Calculated properties

Calculations on trigonal NiAgCu₂In₂ in P3m1, No. 156 with HSEsol yield a V/N of 15 Å3/atom.
With DFT (LDA), we obtain for triclinic C₅H₁₂Cl₂N₄OZn in P-1, No. 2 (pressure: 1.5 GPa) a harmonic average of the effective mass of holes over crystal directions of 3.155 m_0.
With PET-OMAD-S (machine-learned potential), we obtain for cubic AgZn₅ in F-43m, No. 216 (remark: without LO-TO splitting) a highest-frequency Γ mode without LO–TO splitting of 332 cm^-1.
Experimentally, unstrained AlAs (F-43m) has a band gap of 2.16 eV (approximate). With hybrid DFT (HSE06), we obtain for NiAs-type AlAs in P6₃/mmc, No. 194 (+1% (0001) biaxial strain) a calculated band gap of 0.0 eV.
Calculations on monoclinic C₁₃H₁₁Br₂N₂Sb in Cm, No. 8 (pressure: 8 GPa) with r2SCAN+D3(BJ) yield a calculated minimum direct band gap of 2.136 eV.
With DFT (r2SCAN), we obtain for rhombohedral CoAgAl₅ in R3m, No. 160 a spin polarization around the Fermi energy of -22.50 %.
With EAM (force field), we obtain for monoclinic W₁₆AgAu in C2/m, No. 12 a V/N of 16 Å3/atom.
With DFT (r2SCAN), we obtain for hexagonal Ru₃Ge in P6₃/mmc, No. 194 a calculated band gap of 0.0 eV.
Calculations on tetragonal HfRhPdZn in I-4m2, No. 119 with OFR2 yield a DOS near E_F (about ±0.2 eV) of 0.310 states/eV per atom and a Fermi-surface average of v_F of 6.555 10⁵ m/s.
With TASK, we obtain for orthorhombic In₄AlP₃As₂ in Imm2, No. 44 a calculated band gap of 1.5 eV.
Calculations on trigonal Ca₂OF₂ in P-3m1, No. 164 with hybrid DFT (HSE06) yield a volumetric mass density of 3.236 g/cm3, an average nearest-neighbor distance ⟨d_NN⟩ of 2.304 Å, a unit cell dimension a of 3.600 Å, a c lattice constant of 6.134 Å and a mean distance d_avg of the 6 nearest atoms from the O site of 2.475 Å.
Calculations on tetragonal Ta₅Mn₄Ni in P4/mmm, No. 123 (biaxially strained by +3% in the (001) plane, cell otherwise fixed) with GAM yield a DOS near E_F (about ±0.2 eV) of 0.669 states/eV per atom, an elastic strain energy of 38.70 meV per atom and an avg. in-plane stress (+ = tension) of 14.04 GPa.
With DFT (r2SCAN), we obtain for tetragonal ordered Ta₀.₂Nb₀.₈W in P4/mmm, No. 123 a V/N of 17 Å3/atom.
With DFT (PBEsol), we obtain for orthorhombic Cu₄Hg₂SiGeS₈ in Amm2, No. 38 a V/N of 19 Å3/atom.
With r2SCAN+D3(BJ), we obtain for monoclinic Ti₂HfS₄Se₂ in Cm, No. 8 (pressure: 8 GPa) a unit cell dimension a of 17.78 Å, a unit-cell parameter b of 3.424 Å, a c lattice constant of 5.422 Å, a volumetric mass density of 5.638 g/cm3, an average nearest-neighbor distance ⟨d_NN⟩ of 2.425 Å and a shortest Hf–neighbor distance in the first coordination shell of 2.465 Å.
With r2SCAN+D3(BJ), we obtain for Mg2V2O7 in P-1 (+3% biaxial strain in the (001) plane, other dimensions held) (remark: doubtful) an electron band mass of 3.76 m_0.
Calculations on cubic NbRuCu₄ in F-43m, No. 216 with MS1 yield an E_f of 0.0 eV atom⁻¹.
With PET-OMat-S (machine-learned potential), we obtain for monoclinic Tl₂BaPb₂Te₄ in C2/m, No. 12 an E_f of -0.6 eV atom⁻¹.
With DFT (PBEsol), we obtain for cubic NiW₃ in Fm-3m, No. 225 a volumetric mass density of 17.39 g/cm3, an average nearest-neighbor distance ⟨d_NN⟩ of 2.665 Å, a unit cell dimension a of 6.154 Å and a mean distance d_avg of the 8 nearest atoms from the Ni site of 2.665 Å.
With hybrid DFT (HSE06), we obtain for TaNbBiO7F in Amm2 a calculated band gap of 1.1 eV.
Calculations on monoclinic AgTlBr₂Cl₂ in Cm, No. 8 with HSE06+D3 yield an electron band mass of 0.47 m_0.
With DFT (r2SCAN), we obtain for tetragonal SrIrGe₃ in I4mm, No. 107 (uniaxially strained by +1.5% along [110]) an average strain perpendicular to the loading direction of -0.442 %.
With HSE06+BSE, we obtain for tetragonal CS₂ in P4₂/mnm, No. 136 (pressure: 1.5 GPa) an exciton binding energy (lowest direct state) of 1.772 eV and an E_opt (first bright exciton) of 1.982 eV.
Calculations on monoclinic BaCaMn₄P₄ in Pm, No. 6 with DFT (r2SCAN) (remark: doubtful) yield a V/N of 20 Å3/atom.
With MACE-MPA-0 (machine-learned potential), we obtain for tetragonal HfCrPd₆ in P4/mmm, No. 123 an elastic constant C44 of 96.06 GPa, a VRH Poisson's ratio of 0.293, a longitudinal wave velocity of the polycrystalline aggregate of 4.807 km s⁻¹, an aggregate shear-wave velocity V_S of 2.600 km s⁻¹ and a θ_D^el of 344.3 K.
Calculations on rhombohedral Sc₄CoPd₂Zn in R-3m, No. 166 with optPBE-vdW yield an E_f of -0.6 eV atom⁻¹.
When La3NbO7 (phase not stated) is measured, the band gap is 3.9 eV (powder). With DFT (LDA), we obtain for orthorhombic La₃NbO₇ in Pnma, No. 62 a calculated band gap of 3.0 eV.
With PET-OMat-S (machine-learned potential), we obtain for ScTi2BiO6 in I4mm a shear modulus (VRH average) of 29.74 GPa, a Hill-averaged Young's modulus of 80.85 GPa, an elastic constant C11 of 149.2 GPa, an elastic constant C12 of 75.56 GPa, an elastic constant C13 of 71.47 GPa and an elastic constant C33 of 128.6 GPa.
With TASK, we obtain for trigonal Hg₂ZnSeTe₂ in P3m1, No. 156 (pressure: 4 GPa) a calculated minimum direct band gap of 0.263 eV.
Calculations on monoclinic Ta₂NbVC₃ in Cm, No. 8 (at the lattice parameters of Ta₂HfVC₃) with DFT (r2SCAN) yield an average nearest-neighbor distance ⟨d_NN⟩ of 2.128 Å and a mean distance d_avg of the 4 nearest atoms from the Nb site of 2.204 Å.
Calculations on orthorhombic ordered Sn₀.₅Ge₀.₅O₂ in Cmmm, No. 65 with TPSS yield a calculated minimum direct band gap of 0.997 eV.
Calculations on tetragonal Mg₃BN₃ in P4/mmm, No. 123 (-0.75% (100) biaxial strain) with GW (G₀W₀@r2SCAN) yield a calculated band gap of 1.6 eV.